DFT results

Crystal & Case & Functional & Remark & Result \\
\hline
first transition state in the aqueous cleavage of the Si-Si bond of Si(OH)3-SiH3 (a cluster model of silicon) by HF with acetic acid & 3 further explicit waters, etchant at 1 mol/L, its parts already together, associative path; at this point: Si-F forms & ωB97M-V/SMD//B3LYP-D4 & - & Si-Si Wiberg bond order (bond to the leaving group) 0.91; intrinsic atomic orbital charge on the central Si 1.51 e; intrinsic atomic orbital charge on the leaving Si 0.33 e; Si-F Wiberg bond order (forming bond) 0.16 \\
intermediate in the aqueous cleavage of the Si-Si bond of Si(SiH3)F2-SiH3 (a cluster model of silicon) by two HF & 3 further explicit waters, etchant at 1 mol/L, its parts already together, associative path; at this point: adduct & ωB97M-V/SMD//B3LYP-D4 & - & Si-Si Wiberg bond order (bond to the leaving group) 0.93; intrinsic atomic orbital charge on the central Si 1.18 e; intrinsic atomic orbital charge on the leaving Si 0.33 e \\
the first transition state in the aqueous cleavage of the Si-Si bond of Si(SiH3)F2-SiH3 (a cluster model of silicon) by HF & 6 further explicit waters, etchant at 1 mol/L, associative path; at this point: Si-F forms & ωB97M-V/SMD//B3LYP-D4 & - & Si-Si Wiberg bond order (bond to the leaving group) 0.94; intrinsic atomic orbital charge on the central Si 1.16 e; intrinsic atomic orbital charge on the leaving Si 0.35 e; Si-F Wiberg bond order (forming bond) 0.14 \\
first transition state in the aqueous cleavage of the Si-Si bond of Si(SiH3)F2-SiH3 (a cluster model of silicon) by HF2⁻ & 3 further explicit waters, etchant at 1 mol/L, associative path; at this point: Si-F forms & ωB97M-V/SMD//B3LYP-D4 & the vibrations don't confirm a saddle & Si-Si Wiberg bond order (bond to the leaving group) 0.94; intrinsic atomic orbital charge on the central Si 1.17 e; intrinsic atomic orbital charge on the leaving Si 0.35 e; Si-F Wiberg bond order (forming bond) 0.18 \\
the intermediate in the aqueous oxidation of the Si-Si bond of SiF2-Si on an edge of a ten-atom cage cut from silicon and capped with H, as on a (100) face (a cluster model of silicon) by peracetic acid & 3 further explicit waters, etchant at 1 mol/L, multistep oxidation; at this point: adduct & ωB97M-V/SMD//B3LYP-D4 & - & Si-Si Wiberg bond order (bond to the leaving group) 0.90; intrinsic atomic orbital charge on the central Si 1.21 e; intrinsic atomic orbital charge on the leaving Si -0.03 e; Si-O Wiberg bond order (new bond) 0.45 \\
first transition state in the aqueous oxidation of the Si-Si bond of SiH2(OH)-SiH3 (a cluster model of silicon) by H2O2 & 3 further explicit waters, etchant at 1 mol/L, multistep oxidation; at this point: Si-O forms and 2 H transfers & ωB97M-V/SMD//B3LYP-D4 & - & Si-Si Wiberg bond order (bond to the leaving group) 0.95; intrinsic atomic orbital charge on the central Si 0.86 e; intrinsic atomic orbital charge on the leaving Si 0.32 e; Si-O Wiberg bond order (forming bond) 0.41 \\
intermediate in the aqueous oxidation of the Si-Si bond of Si(OSiH3)(SiH3)2-SiH3 (a cluster model of silicon under its native oxide) by peracetic acid & 3 further explicit waters, etchant at 1 mol/L, multistep oxidation; at this point: adduct & ωB97M-V/SMD//B3LYP-D4 & - & Si-Si Wiberg bond order (bond to the leaving group) 0.95; intrinsic atomic orbital charge on the central Si 0.54 e; intrinsic atomic orbital charge on the leaving Si 0.36 e \\
second transition state in the aqueous cleavage of the Si-Si bond of Si(OH)3-SiH3 (a cluster model of silicon) by OH⁻ & 4 further explicit waters, etchant at 1 mol/L, associative path; at this point: Si-Si breaks and H transfer & ωB97M-V/SMD//B3LYP-D4 & - & Si-Si Wiberg bond order (bond to the leaving group) 0.39; intrinsic atomic orbital charge on the central Si 1.78 e; intrinsic atomic orbital charge on the leaving Si -0.17 e \\
the second transition state in the aqueous cleavage of the Si-Si bond of SiH2(OH)-SiF3 (a cluster model of silicon) by HF2⁻ & 3 further explicit waters, etchant at 1 mol/L, associative path; at this point: Si-Si breaks & ωB97M-V/SMD//B3LYP-D4 & - & Si-Si Wiberg bond order (bond to the leaving group) 0.43; intrinsic atomic orbital charge on the central Si 1.25 e; intrinsic atomic orbital charge on the leaving Si 1.18 e \\
the first transition state in the aqueous cleavage of the Si-Si bond of Si(SiH3)3-SiH3 (a cluster model of silicon) by HF & 3 further explicit waters, etchant at 1 mol/L, associative path; at this point: Si-F forms & ωB97M-V/SMD//B3LYP-D4 & - & Si-Si Wiberg bond order (bond to the leaving group) 0.97; intrinsic atomic orbital charge on the central Si 0.03 e; intrinsic atomic orbital charge on the leaving Si 0.42 e; Si-F Wiberg bond order (forming bond) 0.13 \\
the first intermediate in the aqueous cleavage of the Si-Si bond of SiH(NH2)2-SiH3 (a cluster model of silicon-rich nitride) by OH⁻ & 3 further explicit waters, etchant at 1 mol/L, associative path; at this point: adduct & ωB97M-V/SMD//B3LYP-D4 & - & Si-Si Wiberg bond order (bond to the leaving group) 0.87; intrinsic atomic orbital charge on the central Si 1.18 e; intrinsic atomic orbital charge on the leaving Si 0.24 e; Si-O Wiberg bond order (new bond) 0.46 \\
first transition state in the aqueous oxidation of the Si-Si bond of Si(OH)3-SiH3 (a cluster model of silicon) by peracetic acid & 3 further explicit waters, etchant at 1 mol/L, multistep oxidation; at this point: Si-O forms & ωB97M-V/SMD//B3LYP-D4 & - & Si-Si Wiberg bond order (bond to the leaving group) 0.90; intrinsic atomic orbital charge on the central Si 1.51 e; intrinsic atomic orbital charge on the leaving Si 0.31 e; Si-O Wiberg bond order (forming bond) 0.19 \\
first transition state in the aqueous oxidation of the Si-Si bond of Si(OSiH3)(SiH3)2-SiH3 (a cluster model of silicon under its native oxide) by H2O2 & 3 further explicit waters, etchant at 1 mol/L, multistep oxidation; at this point: Si-O forms and 2 H transfers & ωB97M-V/SMD//B3LYP-D4 & - & Si-Si Wiberg bond order (bond to the leaving group) 0.94; intrinsic atomic orbital charge on the central Si 0.54 e; intrinsic atomic orbital charge on the leaving Si 0.36 e; Si-O Wiberg bond order (forming bond) 0.34 \\
transition state in the aqueous cleavage of the Si-Si bond of SiH2(SiH3)-SiH3 (a cluster model of silicon) by H3PO4 & 3 further explicit waters, etchant at 1 mol/L, direct path with no adduct; at this point: Si-O forms, Si-Si breaks and 2 H transfers & ωB97M-V/SMD//B3LYP-D4 & - & Si-Si Wiberg bond order (bond to the leaving group) 0.13; intrinsic atomic orbital charge on the central Si 0.76 e; intrinsic atomic orbital charge on the leaving Si -0.18 e; Si-O Wiberg bond order (forming bond) 0.59 \\
first intermediate in the aqueous cleavage of the Si-Si bond of SiH2(OH)-SiH3 (a cluster model of silicon) by F⁻ & 3 further explicit waters, etchant at 1 mol/L, associative path; at this point: adduct & ωB97M-V/SMD//B3LYP-D4 & - & Si-Si Wiberg bond order (bond to the leaving group) 0.94; intrinsic atomic orbital charge on the central Si 0.91 e; intrinsic atomic orbital charge on the leaving Si 0.29 e; Si-F Wiberg bond order (new bond) 0.34 \\
first transition state in the aqueous cleavage of the Si-Si bond of Si(AsH2)(SiH3)(OH)-SiH3 (a cluster model of silicon with arsenic) by HF2⁻ & 3 further explicit waters, etchant at 1 mol/L, associative path; at this point: Si-F forms & ωB97M-V/SMD//B3LYP-D4 & - & Si-Si Wiberg bond order (bond to the leaving group) 0.95; intrinsic atomic orbital charge on the central Si 0.70 e; intrinsic atomic orbital charge on the leaving Si 0.38 e; Si-F Wiberg bond order (forming bond) 0.15 \\
second transition state in the aqueous oxidation of the Si-Si bond of Si(SiH3)2(OH)-SiH3 (a cluster model of silicon) by H2O2 with F⁻ & 3 further explicit waters, etchant at 1 mol/L, its parts already together, multistep oxidation; at this point: Si-O forms, Si-Si breaks, O-O breaks and H transfer & ωB97M-V/SMD//B3LYP-D4 & - & Si-Si Wiberg bond order (bond to the leaving group) 0.76; intrinsic atomic orbital charge on the central Si 0.46 e; intrinsic atomic orbital charge on the leaving Si 0.61 e; Si-O Wiberg bond order (forming bond) 0.14 \\
first intermediate in the aqueous cleavage of the Si-Si bond of Si(OSiH3)(SiH3)(OH)-SiH3 (a cluster model of silicon with oxygen) by water & 3 further explicit waters, in pure water, associative path; at this point: adduct & ωB97M-V/SMD//B3LYP-D4 & - & Si-Si Wiberg bond order (bond to the leaving group) 0.90; intrinsic atomic orbital charge on the central Si 1.11 e; intrinsic atomic orbital charge on the leaving Si 0.29 e \\
first intermediate in the aqueous cleavage of the Si-Si bond of Si(SiH3)(OH)2-SiH3 (a cluster model of silicon) by water (helped by F⁻) & 3 further explicit waters, etchant at 1 mol/L, associative path; at this point: adduct & ωB97M-V/SMD//B3LYP-D4 & - & Si-Si Wiberg bond order (bond to the leaving group) 0.88; intrinsic atomic orbital charge on the central Si 1.18 e; intrinsic atomic orbital charge on the leaving Si 0.27 e \\
second transition state in the aqueous cleavage of the Si-Si bond of Si(SiH3)F2-SiH3 (a cluster model of silicon) by HF & 2 further explicit waters, etchant at 1 mol/L, associative path; at this point: Si-Si breaks and H transfer & ωB97M-V/SMD//B3LYP-D4 & - & Si-Si Wiberg bond order (bond to the leaving group) 0.33; intrinsic atomic orbital charge on the central Si 1.54 e; intrinsic atomic orbital charge on the leaving Si -0.15 e \\
intermediate in the aqueous oxidation of the Si-Si bond of SiH(SiH3)(OH)-SiH3 (a cluster model of silicon) by HO2⁻ & 3 further explicit waters, etchant at 1 mol/L, multistep oxidation; at this point: adduct & ωB97M-V/SMD//B3LYP-D4 & - & Si-Si Wiberg bond order (bond to the leaving group) 0.89; intrinsic atomic orbital charge on the central Si 0.81 e; intrinsic atomic orbital charge on the leaving Si 0.30 e \\
the first intermediate in the aqueous cleavage of the Si-Si bond of Si(SiH3)F2-SiH3 (a cluster model of silicon) by water (helped by F⁻) & 3 further explicit waters, etchant at 1 mol/L, associative path; at this point: adduct & ωB97M-V/SMD//B3LYP-D4 & - & Si-Si Wiberg bond order (bond to the leaving group) 0.91; intrinsic atomic orbital charge on the central Si 1.17 e; intrinsic atomic orbital charge on the leaving Si 0.31 e; Si-O Wiberg bond order (new bond) 0.66 \\
first transition state in the aqueous oxidation of the Si-Si bond of Si(OH)F2-SiH3 (a cluster model of silicon) by peracetic acid & 3 further explicit waters, etchant at 1 mol/L, multistep oxidation; at this point: Si-O forms and H transfer & ωB97M-V/SMD//B3LYP-D4 & - & Si-Si Wiberg bond order (bond to the leaving group) 0.91; intrinsic atomic orbital charge on the central Si 1.60 e; intrinsic atomic orbital charge on the leaving Si 0.32 e; Si-O Wiberg bond order (forming bond) 0.21 \\
first transition state in the aqueous cleavage of the Si-Si bond of SiH(NH2)2-SiH3 (a cluster model of silicon-rich nitride) by HF2⁻ & 3 further explicit waters, etchant at 1 mol/L, associative path; at this point: Si-F forms & ωB97M-V/SMD//B3LYP-D4 & - & Si-Si Wiberg bond order (bond to the leaving group) 0.96; intrinsic atomic orbital charge on the central Si 1.07 e; intrinsic atomic orbital charge on the leaving Si 0.39 e; Si-F Wiberg bond order (forming bond) 0.10 \\
first intermediate in the aqueous cleavage of the Si-Si bond of Si(SiH3)2(OH)-SiH3 (a cluster model of silicon) by HF2⁻ & 1 further explicit water, etchant at 1 mol/L, associative path; at this point: adduct & ωB97M-V/SMD//B3LYP-D4 & - & Si-Si Wiberg bond order (bond to the leaving group) 0.95; intrinsic atomic orbital charge on the central Si 0.56 e; intrinsic atomic orbital charge on the leaving Si 0.37 e; Si-F Wiberg bond order (new bond) 0.32 \\
second intermediate in the aqueous cleavage of the Si-Si bond of SiH2-Si on an edge of a ten-atom cage cut from silicon and capped with H, as on a (100) face (a cluster model of silicon) by HF2⁻ & 3 further explicit waters, etchant at 1 mol/L, associative path; at this point: with the bond broken and a new group on the center & ωB97M-V/SMD//B3LYP-D4 & - & Si-Si Wiberg bond order (bond to the leaving group) 0.06; intrinsic atomic orbital charge on the central Si 0.88 e; intrinsic atomic orbital charge on the leaving Si -0.32 e; Si-F Wiberg bond order (new bond) 0.56 \\
intermediate in the aqueous cleavage of the Si-Si bond of Si(OH)2F-SiH3 (a cluster model of silicon) by water & 3 further explicit waters, in pure water, associative path; at this point: adduct & ωB97M-V/SMD//B3LYP-D4 & - & Si-Si Wiberg bond order (bond to the leaving group) 0.87; intrinsic atomic orbital charge on the central Si 1.56 e; intrinsic atomic orbital charge on the leaving Si 0.27 e \\
first transition state in the aqueous cleavage of the Si-Si bond of SiF-Si across the dimer of a nine-atom cage cut from Si(100) and capped with H (a cluster model of silicon) by HF2⁻ & 3 further explicit waters, etchant at 1 mol/L, associative path; at this point: Si-F forms & ωB97M-V/SMD//B3LYP-D4 & - & Si-Si Wiberg bond order (bond to the leaving group) 0.93; intrinsic atomic orbital charge on the central Si 0.70 e; intrinsic atomic orbital charge on the leaving Si 0.03 e; Si-F Wiberg bond order (forming bond) 0.15 \\
second transition state in the aqueous cleavage of the Si-Si bond of Si(SiH3)2(OH)-SiH3 (a cluster model of silicon) by F⁻ & 2 further explicit waters, etchant at 1 mol/L, associative path; at this point: Si-Si breaks & ωB97M-V/SMD//B3LYP-D4 & - & Si-Si Wiberg bond order (bond to the leaving group) 0.21; intrinsic atomic orbital charge on the central Si 1.04 e; intrinsic atomic orbital charge on the leaving Si -0.24 e \\
first transition state in the aqueous cleavage of the Si-Si bond of SiH2(OH)-SiH2F (a cluster model of silicon) by OH⁻ & 3 further explicit waters, etchant at 1 mol/L, associative path; at this point: Si-O forms and H transfer & ωB97M-V/SMD//B3LYP-D4 & - & Si-Si Wiberg bond order (bond to the leaving group) 0.93; intrinsic atomic orbital charge on the central Si 0.85 e; intrinsic atomic orbital charge on the leaving Si 0.86 e; Si-O Wiberg bond order (forming bond) 0.13 \\
first transition state in the aqueous cleavage of the Si-Si bond of Si(OSiH3)(SiH3)(OH)-SiH3 (a cluster model of silicon with oxygen) by F⁻ & 3 further explicit waters, etchant at 1 mol/L, associative path; at this point: Si-F forms & ωB97M-V/SMD//B3LYP-D4 & - & Si-Si Wiberg bond order (bond to the leaving group) 0.92; intrinsic atomic orbital charge on the central Si 1.08 e; intrinsic atomic orbital charge on the leaving Si 0.34 e; Si-F Wiberg bond order (forming bond) 0.08 \\
second transition state in the aqueous cleavage of the Si-Si bond of Si(OH)2F-SiH3 (a cluster model of silicon) by OH⁻ & 3 further explicit waters, etchant at 1 mol/L, associative path; at this point: Si-Si breaks & ωB97M-V/SMD//B3LYP-D4 & - & Si-Si Wiberg bond order (bond to the leaving group) 0.30; intrinsic atomic orbital charge on the central Si 1.87 e; intrinsic atomic orbital charge on the leaving Si -0.22 e \\